Calculated properties

According to SG4, trigonal Sc<sub>2</sub>Pt<sub>3</sub>Zn (P-3m1) has a calculated energy gap of 0.00 eV.
According to DFT-LDA, trigonal ordered Sn<sub>2</sub>PbSe<sub>0.5</sub>Te<sub>2.5</sub> (P3m1) (remark: doubtful: the gap is so narrow that the bands may be crossed or inverted) has a calculated energy gap of 0.07 eV.